First-principles data

Compound, Symmetry, Theory, Result
BaBiF (barium bismuth fluoride), "P4/nmm, tetragonal", r²SCAN+rVV10, difference in %R between polarizations (λ = 555 nm) 58 points
KMn₂As₂ (potassium manganese arsenide), "I4/mmm, tetragonal", DFT (r2SCAN), volume 22.7 Å³ per atom